silylation channel of the gas-phase CrO₂Cl₂ + SiH₂Cl₂ reaction leading to CrO₂(SiHCl₂)Cl + HCl by PBE0-D3(BJ) on a saddle from the learned potential OrbMol-v2 (remark: not checked against measurements; DFT didn't confirm this saddle) => transition-state electronic energy relative to the separated reactants (singlet path) 122.9 kJ/mol
insertion reaction Ta(CH₃)₃Cl₂ + SiCl₂ → Ta(SiCl₂CH₃)(CH₃)₂Cl₂ in the gas phase by r²SCAN-D4 on a saddle from the learned potential OrbMol-v2 (remark: not checked against measurements; DFT didn't confirm this saddle) => transition-state electronic energy relative to the separated reactants (singlet path) -15.4 kJ/mol
gas-phase addition reaction of WOF₄ with HCOOH giving W(HCOO)(OH)F₄ by ωB97M-V on a saddle from the learned potential OrbMol-v2 (remark: not checked against measurements; DFT didn't confirm this saddle) => transition-state electronic energy relative to the separated reactants (singlet path) 9.0 kJ/mol
gas-phase protolysis MoHCp(CO)3 + HI → MoCpI(CO)3 + H2 by PBE0-D3(BJ) on a saddle from the learned potential OrbMol-v2 (remark: not checked against measurements; DFT didn't confirm this saddle) => transition-state electronic energy relative to the separated reactants (singlet path) 116.1 kJ/mol